Calculated properties

At the PBE level, PbSiGe2 (space group P3m1, No. 156) (1.5 GPa) shows a relative volume change of -2.808 %.

At the PBEsol level, BiScO3 (space group P4mm, No. 99) (4 GPa) shows a relative volume change of -4.168 %.

According to PBE, AgCuCl2 (space group P3m1) (at 2 GPa) has a relative volume change of -5.211 %.

According to PBE, NiAs-type MoN (space group P63/mmc, No. 194) (7.5 GPa) has a relative volume change of -2.045 %.

At the PBE level, YNdO3 (space group P3m1, No. 156) (2 GPa) shows a relative volume change of -1.566 %.

According to PBEsol, CoPtNi4Cu2 (space group P3m1) (at 7.5 GPa) has a relative volume change of -3.201 %.

At the PBEsol level, NiCu2Zn (space group P4/mmm) (at 3 GPa) shows a relative volume change of -1.698 %.

According to PBEsol, TaVO5 (space group I4mm, No. 107) (10 GPa) has a relative volume change of -6.369 %.

According to r2SCAN, HfTaMoC3 (space group P-3m1) (at 10 GPa) has a relative volume change of -3.001 %.

According to r²SCAN+D3(BJ), GaB5N3P3 (space group P3m1, No. 156) (3 GPa) has a relative volume change of -2.430 %.

According to PBE, Ta3W2Cr3N4 (space group P4mm, No. 99) (2 GPa) has a relative volume change of -0.639 %.

According to r2SCAN, LaScO3 (space group P3m1, No. 156) (16 GPa) has a relative volume change of -9.620 %.

According to r2SCAN, Cd2AsI (space group P-6m2) (at 2 GPa) has a relative volume change of -4.041 %.

According to r²SCAN+D3(BJ), As2AlB3N6 (space group P3m1, No. 156) (2 GPa) has a relative volume change of -3.900 %.

At the PBE level, MnS (space group P63/mmc) (at 6 GPa) shows a relative volume change of -12.53 %.

According to PBE, Pd3In3Sn2 (space group R3m, No. 160) (2 GPa) has a relative volume change of -3.604 %.

At the PBE level, Sn4GeSeTe4 (space group R3m) (at 4.5 GPa) shows a relative volume change of -9.885 %.

According to PBEsol, LiInO2 (space group I41/amd, No. 141) (5 GPa) has a relative volume change of -4.785 %.

According to r2SCAN, CaAl2HfO6 (space group R32, No. 155) (10 GPa) has a relative volume change of -4.388 %.

According to r²SCAN+D3(BJ), Al3B5N8 (space group P3m1) (at 1 GPa) has a relative volume change of -2.362 %.

According to PBE, Au2NaClBr2 (space group P3m1, No. 156) (0.5 GPa) has a relative volume change of -1.785 %.

According to PBE+D3(BJ), MgSn3O4 (space group P4mm) (at 6 GPa) has a relative volume change of -13.09 %.

At the r2SCAN level, Ni2Ge (space group P63/mmc, No. 194) (20 GPa) shows a relative volume change of -7.990 %.

At the PBEsol level, tetragonal PbTiO3 (space group P4mm) (at 5 GPa) shows a relative volume change of -5.207 %.

At the PBE+D3(BJ) level, Cd2HgBr3I3 (space group I-4m2, No. 119) (2 GPa) shows a relative volume change of -7.745 %.

At the PBE level, CuPt-ordered Ga2AsSb (space group R3m) (at 4.5 GPa) shows a relative volume change of -6.982 %.

According to PBE, InCu7O4 (space group R-3m, No. 166) (2 GPa) has a relative volume change of -2.891 %.

According to PBEsol, LaYGa2O6 (space group P4/mmm, No. 123) (6 GPa) has a relative volume change of -2.811 %.

According to PBE+D3(BJ), MoPI (space group P-6m2, No. 187) (3 GPa) has a relative volume change of -3.955 %.

According to PBEsol, Ga4PBi2Sb (space group I-42m, No. 121) (0.5 GPa) has a relative volume change of -0.936 %.

At the r2SCAN level, Ca3H2I4 (space group I4/mmm, No. 139) (1.5 GPa) shows a relative volume change of -8.137 %.

According to PBEsol, CsRbPb2I6 (space group P4/mmm, No. 123) (1.5 GPa) has a relative volume change of -7.010 %.